AgLiNa6S4 (space group P-1, triclinic), neutral vacancy on the Na sublattice (V_Na) (4-fold site), 24-atom cell by PBEsol → net spin moment of the cell 1 μB, largest spin moment on one atom 0.178 μB
CoRuV2Si2 (100) surface (space group Pmn21, orthorhombic), 3.7 Å film by PBE → work function 4.65 eV
MoWO4 (space group Cmmm, orthorhombic) by r2SCAN → density of states within about 0.2 eV of the Fermi level 0.287 states/eV per atom
SnMnGe (space group P4/nmm, tetragonal) by LDA (remark: not the ground state; doubtful: it includes the strain energy of another functional's geometry) → formation energy 0.17 eV per atom
ZrGeSi4N8 (space group Pm, monoclinic) by GFN1-xTB (tight binding) (remark: doubtful) → hole mass (harmonic mean over directions) 2.278 m_e
Sc2O2S (scandium oxysulphide) (space group P63/mmc, hexagonal), neutral vacancy on the Sc sublattice (V_Sc), 30-atom cell by r2SCAN → calculated widest gap near the Fermi level 2.418 eV, calculated gap between filled and empty levels 0.000 eV
Ga4Te3Se (space group P3m1, trigonal), neutral antisite Se on the Ga sublattice (Se_Ga) (site 4 of 4), under +2.25% of biaxial strain in the (0001) plane, 32-atom cell by PBE+D3(BJ) (remark: doubtful: the moment doesn't fit the electron count, so bands are partly filled on this k-mesh) → calculated gap between filled and empty levels 0.000 eV
B20 cobalt monosilicide, Si-site Ge (Ge_Si), 1 in 16 by PBEsol → substitution energy 1.02 eV
TaTiCN (space group R3m, rhombohedral) by optB86b-vdW → density of states within about 0.2 eV of the Fermi level 0.331 states/eV per atom, mean Fermi velocity 6.752 10⁵ m/s
VLiO2 (11-20) surface (space group R-3m, rhombohedral), 4.1 Å film by r2SCAN → calculated band gap 0.00 eV
Ti2GaCuO6 (space group R3, rhombohedral), Ga-site In (In_Ga), 1 in 4 by SevenNet-0 (machine-learned potential) → substitution energy 0.51 eV
InGa2PSb2 (space group I-4m2), (100) surface, 8.5 Å film by LAK (remark: doubtful: it includes the strain energy of another functional's geometry) → surface energy 0.45 J/m²
MoNbS4 (space group P-3m1, trigonal), neutral vacancy on the Mo sublattice (V_Mo), 36-atom cell by GFN1-xTB (tight binding) → density of states within about 0.4 eV of the Fermi level 0.550 states/eV per atom
HfZrO4 (space group Pmmn), (010) surface, 5.4 Å film by PBE → electron affinity 2.23 eV
AlGaInAs3 (space group Imm2, orthorhombic) by PBE → volume 25.5 Å³ per atom
W3MoS6Se2 (space group Cm) by PBE+D3(BJ) (remark: doubtful) → mean electron effective mass 0.55 electron masses
CrBr3 (space group R-3), sheet, 1 layer by r2SCAN → net magnetic moment 0.75 μB per atom
GaInN2 (11-20) surface (space group P3m1, trigonal), 6.7 Å film by vdW-DF2 → ionization potential 5.75 eV
Hg2MgLi4Ge (space group R3m, rhombohedral), Hg-site Pb (Pb_Hg) (8-fold site), 1 in 8 by PBE+D3(BJ) → density of states within about 0.4 eV of the Fermi level 0.223 states/eV per atom
K4OI2 (space group I4/mmm), (100) surface, 13.4 Å film by PBE+D3(BJ) → electron affinity 1.30 eV
GaTi2Si (010) surface (space group Pmc21, orthorhombic), 5.1 Å film by PBE → surface energy 1.97 J/m²
NbS (niobium(II) sulfide) (space group P-6m2, hexagonal), (11-20) face, 6.5 Å film by WC → density of states within about 0.2 eV of the Fermi level 0.681 states/eV per atom
Ta2HfSi6 (space group C222, orthorhombic) by r2SCAN → volume 14.9 Å³ per atom
Co2Br5Cl (space group Amm2, orthorhombic) by rev-vdW-DF2 → formation energy -0.64 eV per atom
rhombohedral indium sesquioxide (0001) surface, 7.4 Å film by PBE+D3 → electron affinity 5.07 eV [experimental value: In2O3 (Ia-3): electron affinity = 4.3 eV]
AlIn2YO6 (space group R3, rhombohedral) by HSE06@PBE → calculated widest gap near the Fermi level 4.180 eV, calculated gap between filled and empty levels 4.180 eV
In3Ga3As2P4 (space group Cm) by r2SCAN (remark: doubtful: it includes the strain energy of another functional's geometry) → energy of mixing from InGaAs2 and InGaP2 in the R3m structure 3.529 meV/atom
Bi2Sb2SeTe5 (space group Pm), sheet, 2 layers by PBE+D3(BJ) (remark: doubtful) → ionization potential 5.08 eV
InNaTe2 (101) surface (space group I4/mcm, tetragonal), 8.1 Å film by PBE0@PBE → ionization potential 5.76 eV
Ni3In2Bi2 (space group C2/m) by LDA → volume 18.3 Å³ per atom
MoNbSSe3 (space group P3m1, trigonal), Se-site As (As_Se) (site 1 of 3), 1 in 12 by GFN1-xTB (tight binding) → density of states within about 0.4 eV of the Fermi level 0.703 states/eV per atom
SnWSe4 (space group P-6m2, hexagonal) by LDA → density of states within about 0.4 eV of the Fermi level 0.317 states/eV per atom